We ran transition-state theory on ωB97M-V//r2SCAN+rVV10 on (dimethylamino)trimethylsilane adsorbed on amorphous Ta2O5 with 4.7 OH per nm² (1.27 nm² cell) (remark: not checked against measurements; one patch of a glass that a learned potential made; the slab has a lower form) and found that its Arrhenius activation energy of molecular desorption at 250 °C is 1.35 eV, its log10 of the molecular desorption rate constant in s⁻¹ at 150 °C is 4.0, its log10 of the molecular desorption rate constant in s⁻¹ at 250 °C is 7.1, its log10 of the molecular desorption rate constant in s⁻¹ at 350 °C is 9.1 and its log10 of the molecular desorption rate constant in s⁻¹ at 450 °C is 10.6.

When tetrakis(dimethylamido)titanium adsorbed on a full inhibitor layer of acetic acid (bound by AcOH + OH* → C2H3O2* + H2O; 3.4 per nm²), less one molecule per cell, on amorphous SiO2 with 4.1 OH/nm² (1.45 nm² cell) is calculated with transition-state theory on optB88-vdW//r2SCAN+rVV10 (remark: not checked against measurements; one patch of a glass that a learned potential made; the slab has a lower form; with estimated vibrations), the Arrhenius activation energy of molecular desorption at 250 °C is 0.97 eV, the log10 of the molecular desorption rate constant in s⁻¹ at 150 °C is 7.2, the log10 of the molecular desorption rate constant in s⁻¹ at 250 °C is 9.5 and the log10 of the molecular desorption rate constant in s⁻¹ at 350 °C is 11.0.

When tricarbonyl(trimethylenemethane)ruthenium adsorbed on a full inhibitor layer of bis(dimethylamino)dimethylsilane (bound by SiMe2(NMe2)2 + H* → SiC4H12N* + C2H7N; 2.0 per nm²), less one molecule per cell, on β-Si3N4(0001) with surface group densities of 6.0 nm⁻² (OH) and 6.0 nm⁻² (NH) (1.50 nm² cell) is calculated with transition-state theory on rev-vdW-DF2//r2SCAN+rVV10 (remark: not checked against measurements; the slab has a lower form; with estimated vibrations), the Arrhenius activation energy of molecular desorption at 250 °C is 0.53 eV, the log10 of the molecular desorption rate constant in s⁻¹ at 150 °C is 11.2 and the log10 of the molecular desorption rate constant in s⁻¹ at 250 °C is 12.4.

We ran transition-state theory on rev-vdW-DF2//r2SCAN+rVV10 on HfCl4 adsorbed on a full inhibitor layer of pyridine (bound by pyridine → C5H4N* + H*; 3.8 per nm²), less one molecule per cell, on clean C54-TiSi2(001) (1.57 nm² cell) (remark: not checked against measurements; the slab has a lower form; with estimated vibrations) and found that its Arrhenius activation energy of molecular desorption at 250 °C is 0.72 eV, its log10 of the molecular desorption rate constant in s⁻¹ at 150 °C is 9.0, its log10 of the molecular desorption rate constant in s⁻¹ at 250 °C is 10.7 and its log10 of the molecular desorption rate constant in s⁻¹ at 350 °C is 11.8.